Computed values

Formula	Case	Functional	Remark	Energy of the transition state relative to the neutral dangling bond alone, H2 in the gas and a hole at the valence edge of 4H-SiC [eV]
C DB backed by three Si atoms near the 4H-SiC(0001)/Al2O3 interface	0.9 Å into the 4H-SiC from interface 2, the C face, (000-1), of 4H-SiC against Al2O3, total charge +1, reaction: among the atoms of C-H + H in a bond of the channel, a step that breaks C-Si, C-H and Al-H and forms C-H and C-Al	DFT-r2SCAN	one path at one site in one model; a more direct path may be much lower; the same calculation in HSE06 missed its lab check	-0.48
a C dangling bond (backed by three Si) near the interface of SiO2 on the polar faces of 4H-SiC	0.8 Å into the 4H-SiC from interface 2, the C face, (000-1), of 4H-SiC against SiO2, total charge +1, reaction: C-H + H in a bond of the channel → bare C + H2	HISS	one path at one site in one model; an end point may not be fully relaxed; more than one step, with one saddle converged; the same calculation in HSE06 missed its lab check	0.46